Computed values

Calculations on LiRuSn4 (space group I4/mcm) with DFT (r2SCAN) yield a crystal density of 7.80 g/cm3, an energy above the convex hull of competing phases of -23 meV/atom, a cohesive energy of 3.71 eV/atom and a DOS at the Fermi level of 0.37 per eV per atom.